Calculated properties

compound; symmetry; system; theory; remark; result
V2CrGaO6; R3; Mn substituting for V (site 1 of 2), 1 in 8; r2SCAN+rVV10; -; substitution energy E_sub 1.25 eV
PdAu3In3Sn3; P3m1; (11-20) surface, 4.4 Å film; HISS; -; electronic DOS in a window of about ±0.2 eV centered on the Fermi energy 0.399 states/eV per atom
Mo₂Ru₄CuAl; R3̄m; Mo(Ru)⁰ (8-fold site), 32-atom cell, μ_i = μ_i(pure element); r2SCAN+SOC; doubtful: it includes the strain energy of another functional's geometry; defect formation enthalpy ΔH_f 0.79 eV
PdAu2; R-3m; (11-20) surface, 7.1 Å film; DFT (r2SCAN); -; vacuum work function 5.08 eV
ZrNiAuAl; P3̄m1; (112̄0) facet, 10.6 Å thick film; r2SCAN+rVV10; -; vacuum work function 4.50 eV
MgTaGe; -; (001) film, film thickness ~14 Å, plane indexed on the ordered lattice; DFT (r2SCAN); -; vacuum work function 3.95 eV
AuCu₄; I4/mmm; (110) facet, 7.7 Å thick film; HSE12s; -; vacuum work function 4.55 eV
orthorhombic SrCuO₂; -; As(O) (3-fold site), sublattice concentration 1/16; DFT (r2SCAN); -; electronic DOS in a window of about ±0.4 eV centered on the Fermi energy 0.232 states/eV per atom
Sc₃SeS₂; Immm; -; MS-B86bl; -; electronic DOS in a window of about ±0.2 eV centered on the Fermi energy 0.526 states/eV per atom
H₆CdI₂C₂N₂O₂; P1̄; Arᵢ⁰, 30-atom cell, μ_i = μ_i(pure element); DFT (LDA); doubtful: it includes the strain energy of another functional's geometry; defect formation enthalpy ΔH_f 0.46 eV
ordered InTe₀.₅Se₀.₅; P6₃mc; -; DFT (r2SCAN); -; theoretical energy band gap 0.66 eV
FeCo₃Ni₈; P3̄1m; -; DFT (LDA); -; "electronic DOS in a window of about ±0.4 eV centered on the Fermi energy 1.258 states/eV per atom; electron spin polarization in an energy window around E_F -54.97 %; highest spin moment of any atom 2.599 Bohr magnetons"
Ca₂Rh₆B; Fm3̄m; (111) facet, 14.0 Å thick film; BEEF-vdW; -; electronic DOS in a window of about ±0.2 eV centered on the Fermi energy 0.793 states/eV per atom
ordered GaSe₀.₃₇₅S₀.₆₂₅; Cm; -; PET-OMat-S+D3(BJ) (machine-learned potential); -; "shear modulus (VRH average) 21.52 GPa; VRH-averaged elastic modulus E 53.37 GPa; maximum zone-centre phonon frequency ω_max of the modelled cell 340.8 1/cm; alloy formation enthalpy from the P63/mmc parent compounds GaSe and GaS 5.984 meV atom⁻¹; ν_VRH 0.240"
Sc₄GeO₈; C2/m; (100) facet, 15.1 Å thick film; hybrid DFT (HSE06); -; E_vac − E_CBM 4.29 eV
Hf3ZrS7Se; Pm; neutral S vacancy (site 4 of 7), 24-atom cell; HSE06+D3(BJ); doubtful: a hybrid seldom loses a moment, so this one has probably kept a false state from its start; "theoretical largest gap near E_F 1.161 eV; theoretical energy gap between occupied and unoccupied states 0.053 eV; cell spin magnetic moment 0.000 Bohr magnetons; highest spin moment of any atom 0.046 Bohr magnetons"
In2Sn7; P-31m; (10-10) surface, 14.8 Å film; DFT (r2SCAN); -; vacuum work function 4.08 eV
IrRh₃Cu₃; P6₃/m; (0001) facet, 4.3 Å thick film; vdW-DF3-opt2; -; electronic DOS in a window of about ±0.2 eV centered on the Fermi energy 1.387 states/eV per atom
ScAgSn; P6₃mc; Cd(Sn), sublattice concentration 1/12; hybrid DFT (HSE06); -; electronic DOS in a window of about ±0.4 eV centered on the Fermi energy 0.238 states/eV per atom
InGeGaTe3; Fmm2; -; DFT (r2SCAN); -; electronic DOS in a window of about ±0.4 eV centered on the Fermi energy 0.333 states/eV per atom
BaMg₂O₃; Immm; (100) facet, 8.9 Å thick film; hybrid DFT (HSE06); -; theoretical smallest direct gap 3.570 eV
Cr2TaNbC4; R-3m; (11-20) surface, 4.6 Å film; DFT (r2SCAN); -; surface energy σ 3.49 J/m²
Ti₄Ag₃; I4/mmm; Hf(Ti) (site 1 of 2), sublattice concentration 1/20; DFT (r2SCAN); -; electronic DOS in a window of about ±0.4 eV centered on the Fermi energy 0.597 states/eV per atom
InGeS₃; C2/m; sheet, 1L; HSE06+D3(BJ); -; theoretical smallest direct gap 2.020 eV
ordered CdS₀.₂₅Se₀.₇₅; Amm2; Se(S)⁰, 32-atom cell, μ_i = μ_i(pure element); optPBE-vdW; doubtful: it includes the strain energy of another functional's geometry; defect formation enthalpy ΔH_f 0.32 eV
Mg₄Zn₃CdS₈; P1; -; hybrid DFT (HSE06); -; theoretical energy band gap 3.58 eV
ordered InP₀.₅Sb₀.₅; C2; -; PET-OMat-S+D3(BJ) (machine-learned potential); without LO-TO splitting; highest phonon wavenumber at q = 0 (without LO–TO splitting) 310 1/cm
ScSb₃Se₄Te₂; Cm; -; r2SCAN+D3(BJ); -; theoretical energy band gap 0.75 eV
Ba₂SeH₂; P3̄m1; (101̄1) facet, 10.4 Å thick film; DFT (PBEsol); -; ionization energy 2.85 eV
zinc blende mercury selenide; F4̄3m; Mg(Hg), sublattice concentration 1/16; hybrid DFT (HSE06); -; theoretical energy gap between occupied and unoccupied states 0.000 eV
LaScPt₂Zn; I4̄m2; (100) facet, 6.1 Å thick film; DFT (r2SCAN); -; surface energy σ 1.26 J/m²
Ca₂Zn₃GaGe₄; P4̄m2; v(Zn)⁰ (5-fold site), supercell of 30 atoms; DFT (r2SCAN); -; electronic DOS in a window of about ±0.4 eV centered on the Fermi energy 0.250 states/eV per atom